Computed values

Q: What does HSE06 give for substitutional C on the Si site with added F near the SiO$_2$/4H-SiC{0001} interface (3.2 Å into the 4H-SiC from interface 1, the Si face, (0001), of 4H-SiC against SiO2) (remark: one site in one model; includes a wider rearrangement of the stack; its depth differs with its charge; this method missed its lab check)?
A: The ε(+3/+1) − E$_{VBM}$, 4H-SiC is 0.46 eV.